Task: estimate the HSE06 hybrid DFT result for Ga3NSb2 (Cmc21) (remark: doubtful: it includes the strain energy of another functional's geometry).
Answer: energy of mixing from GaN and GaSb in the P63mc structure 204.4 meV/atom

Q: What does PET-OMAD-S (machine-learned potential) give for Ga6NSb5 (P31m)?
A: The energy of mixing from GaN and GaSb in the P63mc structure is 109.2 meV/atom.